First-principles data

| formula | space group | theory | result |
|---|---|---|---|
| CsCl-type nickel beryllide | - | r2SCAN | magnetic moment per atom 0.00 μB/atom |
| Al4SiC4 | Pmmn | LDA | formation energy from the elements -0.13 eV/atom |